Simulation summary

clean a-HfO2, ligand transfer O* + SOCl2 → O-SOCl* + Cl*, which hands Cl to a top Hf atom (originally bonded to 5 O), surface unit cell of 1.19 nm²
functional: RPBE//r²SCAN+rVV10
remark: not checked against measurements; one patch of a glass that a learned potential made; other bonds change too
reaction energy with the separated reactants as the zero of energy: -2.02 eV

the aqueous reaction HOCl + SiH(SiH3)2(OSiH3) → HCl + SiH(SiH3)(OSiH3)2, undissociated molecules at 1 mol/L in pure water, no explicit solvent
functional: LC-ωPBE-D3(BJ)/SMD//B3LYP-D4
remark: checked against only a few measurements
Δ_rG(25 °C): -436.1 kJ mol⁻¹

H penetration into Cu(100), H coverage 15.4 nm⁻² (9 per cell), least strongly bound atom, lowest-energy adsorption site → lowest-energy subsurface site (depth ≤ 2.15 Å), others stay on the surface
functional: rev-vdW-DF2
remark: not checked against measurements; a lower minimum on the outer side makes the barrier from there higher; the saddle leads to a state with another adatom moved
overall energy barrier without zero-point correction: 0.30 eV

Si (Fd-3m), Si-site O impurity at the 30-degree Shockley partial dislocation, Burgers vector 1/6⟨112⟩, line along ⟨110⟩, glide plane (111), core structure: glide set, with its core atoms paired along the line, one defect per 15.4 Å of line
functional: HSE06 on r²SCAN geometries
remark: the same calculation in r2SCAN missed its lab check
binding energy to the dislocation in charge state 0 (positive = attractive): 1.87 eV

wurtzite-structure ZnS with 16.7% of its cation sites occupied by Cd, unstressed, one Zn40Cd8S48 SQS, uniform polarity inversion across the flat-layer hexagonal state
functional: GGA-PBEsol
remark: the same calculation in r2SCAN+rVV10 missed its lab check; real films switch at far lower fields
intrinsic coercive field from max. dE/dP along the path, forward switching: 36.6 MV/cm
backward intrinsic coercive field (maximum-slope estimate from the switching path): 36.6 MV/cm

α-cristobalite SiO2(101) with 4.9 single silanols per nm², band of the C-C stretch of CH3 bonded to C (one mode per cell) at the reacting site after the step O-MoCl4* + BEt3 → O-MoEtCl3* + BEt2Cl (earlier: MoCl5 binds at O-H and loses Cl as HCl), 1.6 nm² cell
functional: GGA-PBEsol
remark: not checked against measurements; the product may have lower forms
out-of-plane IR intensity per cell: 0.5 km/mol

AlN, substitutional As impurity at the N site (AsN), total magnetic moment 1 μB for q = +1 and 0 μB for q = 0
functional: HISS
remark: this method missed its lab check
(+/0) charge transition level above the VBM: 1.61 eV
(+/0) charge transition level below the CBM: 5.01 eV

magnesium and molybdenum co-doped tetragonal-phase ZrO2 (P42/nmc), at 6.25% and 6.25% of cation sites, respectively, zero stress, one Zr28Mg2Mo2O64 special quasirandom structure (SQS)
functional: r²SCAN+rVV10
remark: the tetragonal cell is distorted, and is tetragonal only on average; the cell is held, and may deform if free
mean Born charge of magnesium: 2.34 e
mean Born charge of zirconium: 5.44 e
mean Born charge of molybdenum: 5.93 e
mean Born charge of oxygen: -2.64 e

amorphous InGaZnO_x (In/Ga/Zn molar ratio 3/1/2), Zn atom (with a share of the trapped electrons; neighbours O at 2.05, 2.11, 2.11 and 2.33 Å; nearest metal Ga at 2.41 Å; 5.27 Å from the defect) at interstitial H (charge -1; as a hydroxyl; nearest metals Ga at 2.3 Å, In at 2.6 Å, In at 2.8 Å, In at 2.8 Å and Ga at 3.0 Å)
functional: r²SCAN
remark: such values missed their lab check; a learned potential made the glass; it may ionize in a larger cell; metals trap two of the electrons, and in HSE06 such forms are almost never as stable as charge +1
QCC C_Q for Zn-67: -9.7 MHz
quadrupolar asymmetry parameter η_Q: 0.53

elementary step CH2CHCH* → CH2CCH* + H* on RhAl(110) (Al/Rh termination, Al(CH3) precoverage 5.9 nm⁻²), 1.01 nm² surface supercell
functional: optB88-vdW//rev-vdW-DF2
remark: the same calculation in rev-vdW-DF2 missed its lab check on clean surfaces' barriers; an adsorbed state may be short-lived; the barrier may be far too high, as the path may not begin at the reactant's lowest pose; the layer rearranges into a higher form than its reference, and a lower one may exist; only an estimate, as no saddle converged
reverse reaction barrier with respect to separately adsorbed products: 0.79 eV

InGaZnO4 (amorphous, quench rate = 3 K/ps), Ga atom (neighbours O at 1.82, 1.83, 1.88 and 1.96 Å; nearest metal Zn at 2.91 Å; 2.09 Å from the defect) at an O vacancy (charge +2; the missing O was bonded to 2 In and 1 Ga; nearest metals In at 2.0 Å, Ga at 2.1 Å, Ga at 2.5 Å, In at 2.7 Å and Ga at 3.3 Å)
functional: r²SCAN
remark: such values missed their lab check; a learned potential made the glass
NQCC C_Q for Ga-71: 32.4 MHz
quadrupolar asymmetry parameter η_Q: 0.72

initially unpassivated iridium (100) surface with fluorine adsorbed to an areal density of 10.2 atoms/nm², surface unit cell of 1.18 nm²
functional: r²SCAN+rVV10
remark: from a provisional projection
F-Ir ICOHP (avg.), added F attached to 2 Ir: -2.29 eV
average F–Ir ICOBI of added F atoms coordinated to 2 Ir: 0.25